First-principles data

r2SCAN on HSE06 geometries predicts that a Ga–In defect pair (GaSn–InSn) in tetragonal rutile SnO2 (charge -1, spin 1/2, about Cs symmetry, nucleus: Sn with 6 O at 2.02 to 2.10 Å, 3.77 Å from the atom with the most spin) (remark: the isotropic part lacks core polarization) has an isotropic component of the tin-119 hyperfine tensor of 22.0 MHz and an axial component b of the tin-119 hyperfine tensor (A∥ = A_iso + 2b) of -0.39 MHz.